crystal	symmetry	theory	remark	magnetic moment per atom [μB/atom]
K2InBi	I41cd	r2SCAN	-	0.00
Li$_{2}$SrMg(PO$_{4}$)$_{2}$	P$\bar{3}$	r2SCAN	-	0.00
Ruddlesden–Popper Na$_{2}$La$_{2}$Ti$_{3}$O$_{10}$	-	r2SCAN	-	0.00
SbAsO$_{4}$	P2$_{1}$/m	r²SCAN+D4	-	0.00
SrMnNiP$_{2}$	P4/nmm	r2SCAN	-	0.00
Rb$_{3}$AsTe$_{3}$	P$\bar{1}$	r²SCAN+rVV10	-	0.00
YPtCl$_{7}$	R3	r²SCAN+D4	-	0.00
rhombohedral BS	-	r2SCAN	-	0.00
AcSCl	Pnma	r2SCAN	-	0.00
NaCo2F8	P-1	r²SCAN+U	the magnetic order is undecided	0.45
Cs$_{2}$LiScBr$_{6}$	P$\bar{3}$m1	r2SCAN	-	0.00
CaB4	P4/mbm	PBE	-	0.00
NaSbO$_{2}$(OH)$_{2}$	P2$_{1}$/c	r²SCAN+rVV10	-	0.00
CoSe	P6$_{3}$/mmc	LDA	-	0.00
TlBi3O4I2	Amm2	r²SCAN+rVV10	-	0.00
KFe$_{2}$F$_{7}$	Immm	PBE	-	0.00
CrB-type YbSi	Cmcm	r2SCAN	-	0.00
Na2SnTaN3	P63mc	r2SCAN	-	0.00
MnOF$_{2}$	P6/mmm	r²SCAN+U	-	0.75
Ba$_{2}$Ag$_{2}$BeS$_{4}$	Fddd	r²SCAN+rVV10	-	0.00
LaRhSn	P-62m	PBE	-	0.00
CsBi$_{2}$F$_{7}$	C2/c	PBE	-	0.00
SbSe$_{7}$I	P$\bar{1}$	r²SCAN+D4	-	0.00
Gd$_{2}$OsO$_{7}$	P2$_{1}$	r2SCAN	-	0.00